Compound  Case  Functional  Remark  Apparent activation barrier, referenced to the gas-phase reactant [eV]
reaction Rh(cod)(Cp)* → Rh(cyclo[CCH2CH2CHCHCH2CH2CH])(Cp)* + H* on Rh(211) precovered with 7.9 NH per nm²  1.78 nm² cell, cod: 1,5-cyclooctadiene  RPBE//rev-vdW-DF2  -  2.39
the reaction MoCp(CO)2(NO)* → Mo(CO)2(NO)* + (Cp)* on Mo(110) precovered with 6.8 O per nm²  1.75 nm² cell  rev-vdW-DF2  this method missed its lab check on clean surfaces' barriers; DFT didn't follow the whole path; the saddle is mainly another motion than the bond's breaking  -1.96